YSc2Hf3C5N (space group P1) / r²SCAN / calculated density 8.408 g/cm3 / mean nearest-neighbour distance 2.291 Å / a-axis lattice constant 5.741 Å / lattice constant b 5.743 Å / c lattice constant 5.780 Å / average bond length from N to its 6 closest atoms 2.333 Å
tetragonal KLiCrO₄(100) surface (space group #82), film thickness 11.0 Å / r2SCAN+rVV10 / electron affinity 2.7 eV
orthorhombic GaIn₅P₃Sb₃ (space group #25) / LDA (remark: doubtful: it includes the strain energy of another functional's geometry) / formation energy per atom -0.1 eV atom⁻¹
orthorhombic SrScCuTe₃ (space group #63) / WC / calculated energy gap 0.2 eV